optB86b-vdW on r²SCAN geometries predicts that dissolved Y in RhAl in Pm-3m (rich limits set by the pure elements or spontaneous vacancies, ignoring other compounds) (remark: the same calculation in r2SCAN missed its lab check; may not be converged with the cell's size; this route is in doubt) has an equilibrium activation energy for diffusion by the Rh vacancy mechanism, relative to its most stable site (Rh-rich limit) of 9.18 eV and an activation energy for Rh-vacancy-mediated diffusion at equilibrium under Al-rich conditions, referenced to the most stable site of 3.98 eV.